Computed values

* dissociative electron capture by gaseous HfClBr3 to give HfClBr2 + Br⁻: ωB97M-V//ωB97X-D3(BJ) (remark: not checked against measurements) 0 K thermochemical threshold energy 1.21 eV
* gas-phase ion-pair formation e⁻ + Al(MeCp)Me2 → Al(MeCp)Me⁺ + CH3⁻ + e⁻: PBE0-D3(BJ)//ωB97X-D3(BJ) (remark: not checked against measurements) 0 K thermochemical threshold energy 8.18 eV
* gas-phase dissociative ionization e⁻ + TaO(OMe)3 → TaO(OMe)2 + OCH3⁺ (rearranged) + 2 e⁻: B2GP-PLYP-D3(BJ)//ωB97X-D3(BJ) (remark: not checked against measurements) 0 K thermochemical threshold energy 12.23 eV
* gas-phase dissociative electron attachment e⁻ + RuMe(CO)2 → Ru(CO)2 + CH3⁻: B2GP-PLYP-D3(BJ)//ωB97X-D3(BJ) (remark: not checked against measurements) 0 K thermochemical threshold energy 2.02 eV
* gas-phase dissociative ionization e⁻ + AlH2(tBu) → AlH2⁺ + tBu + 2 e⁻: ωB97M-V//ωB97X-D3(BJ) (remark: not checked against measurements) 0 K thermochemical threshold energy 9.94 eV
* gas-phase dissociative ionization e⁻ + Ru(PhEt)(cod) → Ru(PhEt)⁺ + cod + 2 e⁻, PhEt: ethylbenzene, cod: 1,5-cyclooctadiene: r2SCAN-D4//ωB97X-D3(BJ) (remark: not checked against measurements) 0 K thermochemical threshold energy 10.01 eV
* gas-phase dissociative ionization e⁻ + GeCl2(NHMe2) → GeCl(NHMe2) + Cl⁺ + 2 e⁻: r2SCAN-D4//ωB97X-D3(BJ) (remark: not checked against measurements) 0 K thermochemical threshold energy 17.21 eV
* gas-phase dissociative electron attachment e⁻ + MgCl(OEt) → MgCl⁻ + OEt: r2SCAN-D4//ωB97X-D3(BJ) (remark: not checked against measurements; a structure keeps a stray imaginary mode) 0 K thermochemical threshold energy 2.36 eV
* the gas-phase dissociative ionization e⁻ + SnMeF2 → SnMeF + F⁺ + 2 e⁻: r2SCAN-D4//ωB97X-D3(BJ) (remark: not checked against measurements) 0 K thermochemical threshold energy 21.30 eV
* gas-phase ion-pair formation e⁻ + Si(vinyl)2 → Si(vinyl)⁺ + C2H3⁻ + e⁻: ωB97M-V//ωB97X-D3(BJ) (remark: not checked against measurements) 0 K thermochemical threshold energy 9.55 eV
* gas-phase dissociative ionization e⁻ + Ti(OtBu)3 → Ti(OtBu)2 + OtBu⁺ (rearranged) + 2 e⁻: r2SCAN-D4//ωB97X-D3(BJ) (remark: not checked against measurements) 0 K thermochemical threshold energy 10.65 eV
* gas-phase dissociative ionization e⁻ + Zr(OiPr)2 → Zr(OiPr) + OiPr⁺ (rearranged) + 2 e⁻: B2GP-PLYP-D3(BJ)//ωB97X-D3(BJ) (remark: not checked against measurements; a ground state's spin is unsure; spin-contaminated) 0 K thermochemical threshold energy 10.66 eV
* gas-phase dissociative electron attachment e⁻ + InMe2(NEtMe) → InMe2⁻ + NEtMe: B2GP-PLYP-D3(BJ)//ωB97X-D3(BJ) (remark: not checked against measurements) 0 K thermochemical threshold energy 1.48 eV
* fragmentation of a free LaCl molecule into atomic lanthanum and the Cl⁻ anion upon electron capture: ωB97M-V//ωB97X-D3(BJ) (remark: not checked against measurements; includes a large, rough spin-orbit shift; a ground state's spin is unsure; spin-contaminated; an atom's spin-orbit lowering may be too small) 0 K thermochemical threshold energy 1.52 eV
* the gas-phase dissociative electron attachment e⁻ + HfCp2H → HfCp2⁻ + H: B2GP-PLYP-D3(BJ)//ωB97X-D3(BJ) (remark: not checked against measurements) 0 K thermochemical threshold energy 3.14 eV
* O atom elimination from YOBr upon gas-phase electron capture to leave the YBr⁻ anion: ωB97M-V//ωB97X-D3(BJ) (remark: not checked against measurements) 0 K thermochemical threshold energy 5.98 eV
* gas-phase ion-pair formation e⁻ + BH3(SMe2) → BH2(SMe2)⁺ + H⁻ + e⁻: r2SCAN-D4//ωB97X-D3(BJ) (remark: not checked against measurements) 0 K thermochemical threshold energy 9.19 eV
* gas-phase electron-impact dissociative ionization e + GeH(SiH3) → GeH⁺ + SiH3 + 2e: PBE0-D3(BJ)//ωB97X-D3(BJ) (remark: not checked against measurements) 0 K thermochemical threshold energy 10.25 eV
* appearance of F⁺ from gaseous WF3Cl2 under electron impact (co-products: WF2Cl2 + 2 e⁻): r2SCAN-D4//ωB97X-D3(BJ) (remark: not checked against measurements) 0 K thermochemical threshold energy 22.57 eV
* gas-phase electron-impact dissociative ionization e + Al(OAc)2 → Al(OAc)⁺ + OAc + 2e: B2GP-PLYP-D3(BJ)//ωB97X-D3(BJ) (remark: not checked against measurements) 0 K thermochemical threshold energy 11.69 eV
* the gas-phase ion-pair formation e⁻ + CuCp(NH3) → CuCp⁻ + NH3⁺ + e⁻: r2SCAN-D4//ωB97X-D3(BJ) (remark: not checked against measurements; a structure keeps a stray imaginary mode) 0 K thermochemical threshold energy 10.54 eV
* gas-phase ion-pair formation e⁻ + Ga(C5Me5) → Ga⁺ + C5Me5⁻ + e⁻: ωB97M-V//ωB97X-D3(BJ) (remark: not checked against measurements) 0 K thermochemical threshold energy 7.99 eV
* dissociative electron capture by gaseous MoF2Cl to give MoFCl + F⁻: B2GP-PLYP-D3(BJ)//ωB97X-D3(BJ) (remark: not checked against measurements) 0 K thermochemical threshold energy 1.97 eV
* appearance of H⁺ from gaseous SiH2F under electron impact (co-products: SiHF + 2 e⁻): PBE0-D3(BJ)//ωB97X-D3(BJ) (remark: not checked against measurements) 0 K thermochemical threshold energy 16.19 eV
* Cl atom elimination from ZrH3Cl upon gas-phase electron capture to leave the ZrH3⁻ anion: PBE0-D3(BJ)//ωB97X-D3(BJ) (remark: not checked against measurements; a ground state's spin is unsure) 0 K thermochemical threshold energy 4.45 eV
* gas-phase dissociative electron attachment e⁻ + MoCpMe → MoCp⁻ + CH3: B2GP-PLYP-D3(BJ)//ωB97X-D3(BJ) (remark: not checked against measurements) 0 K thermochemical threshold energy 2.21 eV
* gas-phase dissociative ionization e⁻ + ZnCl(OtBu) → ZnCl + OtBu⁺ (rearranged) + 2 e⁻: B2GP-PLYP-D3(BJ)//ωB97X-D3(BJ) (remark: not checked against measurements) 0 K thermochemical threshold energy 9.51 eV
* the gas-phase dissociative electron attachment e⁻ + MnMe(CO) → Mn(CO)⁻ + CH3: CCSD(T)//ωB97X-D3(BJ) (remark: not checked against measurements; spin-contaminated; a structure keeps a stray imaginary mode) 0 K thermochemical threshold energy 1.72 eV
* the gas-phase dissociative electron attachment e⁻ + Sn(O)Me2 → SnMe2 + O⁻: B2GP-PLYP-D3(BJ)//ωB97X-D3(BJ) (remark: not checked against measurements) 0 K thermochemical threshold energy 2.29 eV
* electron-induced dipolar dissociation of gaseous AlH2(NH3) into H⁻ and AlH(NH3)⁺: PBE0-D3(BJ)//ωB97X-D3(BJ) (remark: not checked against measurements) 0 K thermochemical threshold energy 8.39 eV
* gas-phase dissociative ionization e⁻ + SiMe3(OPh) → SiMe2(OPh)⁺ + CH3 + 2 e⁻: PBE0-D3(BJ)//ωB97X-D3(BJ) (remark: not checked against measurements) 0 K thermochemical threshold energy 9.94 eV
* gas-phase ion-pair formation e⁻ + Si(OEt)4 → Si(OEt)3⁺ + OEt⁻ + e⁻: PBE0-D3(BJ)//ωB97X-D3(BJ) (remark: not checked against measurements) 0 K thermochemical threshold energy 9.43 eV